Computed values

(0001)-oriented β-Si3N4 with 6.0 NH2 and 6.0 NH surface species per nm², band of the symmetric N-H stretch of weakly hydrogen-bonded NH2 bonded to Si (4 modes per cell) at the reacting site before the step N-MoF5* + NH3 → N-MoF4(NH2)* + HF (earlier: MoF6 binds at N-H and loses F as HF; one surface proton had also moved), 1.5 nm² supercell by r2SCAN+rVV10 (remark: such values missed their lab check in r2SCAN+rVV10; rough for a hydrogen-bonded group) -> anharmonic wavenumber (Morse estimate) 3361 cm-1